DFT results

formula & space group & method & a [angstrom] & unit cell dimension b [angstrom] & c-axis lattice parameter [angstrom] & crystal density [g cm⁻³] & average nearest-neighbour interatomic distance [angstrom] & β angle of the conventional unit cell [deg] \\
\hline
Si$_3$C$_2$Ge & #8 & r²SCAN & 12.10 & 3.293 & 8.295 & 3.784 & 1.976 & 106.2 \\